Calculated properties

- HgZn2Se3 in Imm2, temperature: 600, bands: hse06, carriers: electrons, doping: 19: strained cells' stresses (r2SCAN+rVV10) AMSET input longitudinal modulus 93 GPa
- half-Heusler PtSnTh, temperature: 600, carriers: holes, doping: 19: r²SCAN AMSET input longitudinal modulus 178 GPa
- LiZn2InS4 in I-42m: strained cells' stresses (r2SCAN+rVV10) AMSET input longitudinal modulus 94 GPa
- Cd3HgSe4 in No. 215: strained cells' stresses (r2SCAN+rVV10) AMSET input longitudinal modulus 72 GPa
- Ag2AlGaS2Se2 in No. 5: strained cells' stresses (r2SCAN) AMSET input longitudinal modulus 83 GPa
- BiLi5S4 in No. 71: strained cells' stresses (r2SCAN) AMSET input longitudinal modulus 73 GPa
- BiRhSe in No. 198, temperature: 600, bands: hse06, carriers: holes, doping: 19: strained cells' stresses (r2SCAN) AMSET input longitudinal modulus 195 GPa
- Cu2InAlSeS3 in P1: strained cells' stresses (r2SCAN) AMSET input longitudinal modulus 113 GPa